non-crystalline SiO2 bearing 4.1 surface OH groups per nm², reaction O-H* + SiH2Me2 → O-SiHMe2* + H2 (first ligand exchange), computational cell spanning 1.45 nm^2
functional: transition-state theory on HSE06-D3(BJ)//r2SCAN+rVV10 with a CCSD(T) cluster correction
remark: r2SCAN+rVV10 missed its lab check on barriers; one patch of a glass that a learned potential made
log10 of the rate constant (s⁻¹) for reaction from the adsorbed state at 300 °C: -3.1
log10 of the rate constant (s⁻¹) for reaction from the adsorbed state at 400 °C: -0.9

amorphous In-Ga-Zn-O (In:Ga:Zn = 1:1:2), In atom (bonded to 6 O; 3.34 Å from the defect) at an O vacancy holding one H (charge +1; as H on metal; the missing O was bonded to 1 In, 1 Ga and 2 Zn; nearest metals Zn at 1.9 Å, Ga at 1.9 Å, In at 2.2 Å, Zn at 2.4 Å and In at 3.4 Å)
functional: HSE06 on r2SCAN geometries
remark: such values missed their lab check, which had only other elements; a learned potential made the glass; the sign means little, as η is near 1
¹¹⁵In quadrupolar coupling constant C_Q: 374 MHz

Li/Al co-substituted wurtzite ZnO with cation-site fractions of 16.7% Li and 16.7% Al, 0 GPa, Zn32Li8Al8O48 quasirandom supercell, single configuration
functional: LDA
remark: the same calculation in r2SCAN+rVV10 missed its lab check
optical dielectric constant normal to the c-axis: 4.08
high-frequency dielectric constant parallel to the c axis: 4.19

gaseous Mn(EtCp)2, name: bis(ethylcyclopentadienyl)manganese
functional: r2SCAN-D4//ωB97X-D3(BJ)
remark: not checked against measurements; a ground state's spin is unsure
vertical electron affinity: 0.42 eV

unsupported 6-cation-layer ZrO2 (100) slab cleaved from the centrosymmetric orthorhombic Pbcn phase, indices in the a, b, c = 5.0, 5.6, 5.2 Å setting, adsorbate-free
functional: r2SCAN+rVV10
remark: not checked against measurements; the Pbcn crystal isn't quite a minimum; it may have no barrier to the lower form; only metastable; the k-mesh can miss a band edge
ionisation potential referenced to the higher of the two faces' vacuum levels: 7.06 eV
ionization potential (IP) at the face with the lower vacuum level: 7.03 eV
χ (face with higher E_vac): 3.44 eV
electron affinity (EA) on the lower-vacuum-level side: 3.41 eV
calculated band gap Eg (counting any surface states): 3.62 eV

clean Si(001)-2×1 with a single As atom at the nearest non-bonded equivalent surface site, reaction Si2H6(g) → Si2H5* + H* (dissociative adsorption) at the two atoms of one dimer (bare Si and bare Si), 2.36 nm² simulation cell
functional: HSE06-D3(BJ)//r2SCAN+rVV10
remark: r2SCAN+rVV10 missed its lab check on barriers
activation barrier from the adsorbed state: 0.20 eV
apparent activation energy (TS relative to the separated reactants): -0.58 eV
reverse activation energy: 2.20 eV
ΔE‡_overall, largest rise from any state to a subsequent one: 0.20 eV

H interstitial defect in the vicinity of the nitrided SiO2/4H-SiC{0001} polar-face interface, SiO2/Si-face 4H-SiC(0001) after nitridation, within the amorphous SiO2 layer 3.5 Å from interface 1, q = +1: bound to 1 C, q = -1: bound to 1 Si
functional: r²SCAN
remark: one site in one model; its depth differs with its charge; the same calculation in HSE06 missed its lab check
Et − Ev (+1/-1), 4H-SiC: 2.43 eV

sinoite (Si2ON2), silver on the silicon site, atoms exchanged with reservoirs of the pure elements
functional: r2SCAN with HSE06 band edges
remark: not converged with the cell's size; not checked against measurements
formation energy (EF = Eg/2): 9.09 eV
ground-state defect charge for EF − EV = Eg/2: -2 e